Simulation summary

We ran LDA on a 2D sheet of ordered ReS0.5Se1.5 (remark: doubtful) and found that its work function Φ is 4.53 eV. We ran vdW-DF2 on hcp scandium and found that its min. optical phonon freq. at Γ (imag. as negative) is 127.1 1/cm.